Computed values

TASK predicts that a regular Si-Si bond with 2 added H atoms near the SiO₂/Si₀.₅Ge₀.₅(001) interface, Si₀.₅Ge₀.₅ strained to Si (1.6 Å deep in Si₀.₅Ge₀.₅, measured from interface 1) (remark: one site in one model; one charge is only metastable; the passivant doesn't stay bonded at the defect; includes a wider rearrangement of the stack; its depth differs with its charge; the same calculation in HSE06 missed its lab check) has a defect transition level (+2/0) above EV of Si₀.₅Ge₀.₅ of -1.74 eV.